First-principles data

r²SCAN predicts that tungsten carbide [P-6m2] (WC-type, (11-22)[11-2-3] shear, other stress components relaxed) has a change in volume when sheared to 21% strain of 3.1 %, a change in volume when sheared to 24.5% strain of 3.9 %, a change in volume when sheared to 28% strain of 5.0 %, a change in volume when sheared to 29.8% strain of 5.5 % and a change in volume when sheared to 31.5% strain of 6.4 %.